- CuInGa4Se8 (P-42m): r²SCAN+rVV10 and r²SCAN Fröhlich polaron constant α of conduction electrons 0.309, polaron binding energy E_pol (electron) 8.2 meV, e⁻ polaron eff. mass 0.14 m_0, hole Fröhlich coupling constant 1.13, hole-polaron binding energy E_b 30 meV, m_pol (holes) 1.8 m_0
- BaSrBiSbO6 (P-1): r2SCAN Fröhlich polaron constant α of conduction electrons 1.78, polaron binding energy E_pol (electron) 103 meV, e⁻ polaron eff. mass 0.57 m_0, hole Fröhlich coupling constant 2.90, hole-polaron binding energy E_b 171 meV, m_pol (holes) 2.0 m_0
- Ta2O5 (Cm): r2SCAN Fröhlich polaron constant α of conduction electrons 4.16, polaron binding energy E_pol (electron) 329 meV, e⁻ polaron eff. mass 8.1 m_0, hole Fröhlich coupling constant 3.91, hole-polaron binding energy E_b 305 meV, m_pol (holes) 6.4 m_0
- β-Ga2O3 (C2/m): r2SCAN Fröhlich polaron constant α of conduction electrons 1.24, polaron binding energy E_pol (electron) 91 meV, e⁻ polaron eff. mass 0.33 m_0, mean energy of the longitudinal polar phonons 73 meV